DFT results

compound; system; method; Eckart tunneling coefficient of the highest-lying transition state at 100 °C; Eckart tunneling coefficient of the highest-lying transition state at 200 °C; Eckart tunneling coefficient of the highest-lying transition state at 300 °C; Eckart tunneling coefficient of the highest-lying transition state at 400 °C
gas-phase reaction Nb((CH3)3CN)(N(CH3)2)3 + NH3 → Nb((CH3)3CNH)(N(CH3)2)3(NH2); -; ωB97M-V//ωB97X-D3(BJ); 6.5; 2.9; 2; 1.6
the gas-phase reaction WF6 + SiH(OSiH3)3 → W(Si(OSiH3)3)F5 + HF; "second reactant: a molecular model of a hydride; surface modeled: silica"; ωB97M-V//ωB97X-D3(BJ); 2.1; 1.6; 1.4; 1.2
the gas-phase protolysis RhCl(CO)2 + H2O2 → Rh(OOH)(CO)2 + HCl; -; ωB97M-V//ωB97X-D3(BJ); 1; 1; 1; 1
Sn(CH3)4 + AlH3 → SnH(CH3)3 + AlH2(CH3) (gas-phase ligand exchange); -; ωB97M-V//ωB97X-D3(BJ); 1; 1; 1; 1
gas-phase reaction SiF4 + N2H4 → SiF3NHNH2 + HF; -; ωB97M-V//ωB97X-D3(BJ); 1.4; 1.2; 1.1; 1.1
gas-phase reaction GaF3 + HCOOH → Ga(HCOO)F2 + HF; -; ωB97M-V//ωB97X-D3(BJ); 1; 1; 1; 1
TiF4 + SiHCl3 → Ti(SiCl3)F3 + HF (silylation, gas phase); -; ωB97M-V//ωB97X-D3(BJ); 1.5; 1.3; 1.2; 1.1
the gas-phase oxidative addition Rh(CH2CHCH2)(CO) + NH3 → RhH(CH2CHCH2)(NH2)(CO); -; ωB97M-V//ωB97X-D3(BJ); 1.6; 1.4; 1.2; 1.2
gas-phase conversion of the N,N'-dimethylacetamidinate complex Rh(Me-amd)(CO)2 to RhH(Me-amd)(NH2)(CO)2 by oxidative addition of NH3; Me-amd: N,N'-dimethylacetamidinate; ωB97M-V//ωB97X-D3(BJ); 2.9; 1.9; 1.5; 1.3
the gas-phase abstraction Al(CH3)3 + CH3 → Al(CH2)(CH3)2 + CH4; -; ωB97M-V//ωB97X-D3(BJ); 8; 3.3; 2.2; 1.8
gas-phase reaction HF + SiCl(OSiH3)3 → HCl + SiF(OSiH3)3; "second reactant: a molecular model of a chloride; surface modeled: silica"; ωB97M-V//ωB97X-D3(BJ); 1; 1; 1; 1
gas-phase insertion reaction of SiH2 with Ti(CH3)Cl3 giving Ti(SiH2CH3)Cl3; -; ωB97M-V//ωB97X-D3(BJ); 1; 1; 1; 1